Calculated properties

compound, system, functional, remark, transition level above valence band of 4H-SiC (+1/0) [eV]
Si vacancy with added 3 H near the interface of SiO2 on the polar faces of 4H-SiC, "3.2 Å into the 4H-SiC from interface 1, the Si face, (0001), of 4H-SiC against SiO2", HISS, one site in one model; one charge is only metastable; the same calculation in HSE06 missed its lab check, -0.31